formula  case  theory  remark  reaction entropy at 298 K and 1 bar [J/(mol K)]  zero-point contribution to the reaction enthalpy [kJ/mol]
gas-phase ligand exchange between InF3 and Al(CH3)2Cl to form InClF2 and Al(CH3)2F  -  ωB97X-D3(BJ)  -  9.6  0.5
gas-phase silyl group transfer between HfF4 and SiH4 producing Hf(SiH3)F3 and HF  -  ωB97X-D3(BJ)  -  22.5  0.1
the gas-phase protolysis WF6 + HCOOH → W(HCOO)F5 + HF  -  ωB97X-D3(BJ)  -  4.8  -9.2
the gas-phase ligand exchange Ti(CH3)Cl3 + Si2H6 → TiHCl3 + CH3SiH2SiH3  -  ωB97X-D3(BJ)  -  14.8  2.3
gas-phase ligand exchange between TiBr4 and SiCl4 to form TiBr3Cl and SiBrCl3  -  ωB97X-D3(BJ)  -  26.3  -0.3
gas-phase oxidative addition of SiH4 to MoCl4 to form MoH(SiH3)Cl4  -  ωB97X-D3(BJ)  a species has a lower, rearranged form  -139.3  9.5
protonolysis reaction TaCl5 + CH3CH(CH3)OH → Ta(CH3CH(CH3)O)Cl4 + HCl in the gas phase  -  ωB97X-D3(BJ)  -  -14.9  -10.9
gas-phase oxidative addition of Si2H6 to Pt(PF3)3 to form Pt(SiH3)2(PF3)3  -  ωB97X-D3(BJ)  the path may end in a higher isomer of the product  -191.7  10.1
gas-phase addition reaction of MoOCl4 with SiH4 giving MoH(SiH3O)Cl4  -  ωB97X-D3(BJ)  a species has a lower, rearranged form  -128.9  11.0
the gas-phase reaction MoOCl4 + SiH(OSiH3)3 → MoO(Si(OSiH3)3)Cl3 + HCl  second reactant: a molecular model of a hydride; surface modeled: silica  ωB97X-D3(BJ)  a species has a lower, rearranged form  -34.0  -4.4
the gas-phase abstraction Pt(CH3)2(cod) + CH3 → Pt(cyclo[CH2CH2CHCHCH2CHCHCH])(CH3)2 + CH4  cod: 1,5-cyclooctadiene  ωB97X-D3(BJ)  -  6.7  2.6
the gas-phase silylation Ru(CH3)Cp(CO)2 + SiH4 → Ru(SiH3)Cp(CO)2 + CH4  -  ωB97X-D3(BJ)  -  -4.0  6.2
gas-phase silyl group transfer between NbF5 and SiHCl3 producing Nb(SiCl3)F4 and HF  -  ωB97X-D3(BJ)  -  -10.7  -2.5
gas-phase protolysis Al(CH3CH(CH3)O)(CH3)2 + HCOOH → Al(HCOO)(CH3)2 + CH3CH(CH3)OH  -  ωB97X-D3(BJ)  -  -21.3  1.8
the gas-phase reaction HfCl4 + cyclo[CH2SiH2CH2SiH2] → Hf(CH2SiH2CH2SiH2Cl)Cl3  second reactant: a molecular model of a carbosilane ring of two Si; surface modeled: a low-k organosilicate  ωB97X-D3(BJ)  the new group bends back onto the metal, which a surface may not allow; the bond is only partly broken in the product  -156.4  4.8
formation of SnCl and HCl from SnCl2 and a free H atom via gas-phase abstraction  -  ωB97X-D3(BJ)  -  20.9  15.0